Simulation summary

* elementary step CHCHCHCHCCHC* + * → CHCCHCHCCHC* + H* on Ru(10-11): optB88-vdW//rev-vdW-DF2 (remark: not checked against measurements) surface reaction energy ΔE, each adsorbate in its own cell -0.27 eV